| Formula | Space group | Case | Method | Remark | Highest zone-center phonon [cm⁻¹] |
|---|---|---|---|---|---|
| Ba2AuP | R3m | - | PBEsol | without LO-TO splitting | 203 |
| Sr2CaBN3 | P4/mmm | - | SevenNet-l3i5 (machine-learned potential) | without LO-TO splitting | 1686 |
| Ni2PtAl3 | Cmmm | in the Ni2CuAl3 lattice | r²SCAN | without LO-TO splitting | 394 |
| KNbSe3 | R-3 | - | MACE-MPA-0 (machine-learned potential) | doubtful; without LO-TO splitting | 230 |
| Sr3SiO | Imma | - | PBEsol | without LO-TO splitting | 350 |
| W5Ru3 | Pm | - | MACE-MPA-0 (machine-learned potential) | without LO-TO splitting | 177 |
| Y6LuScO2 | Fm-3m | - | r²SCAN | without LO-TO splitting | 291 |
| ordered In0.5Al0.5P0.75As0.25 | P-4m2 | [110] axis strained by +3%, remaining dimensions unchanged | PBEsol | without LO-TO splitting | 397 |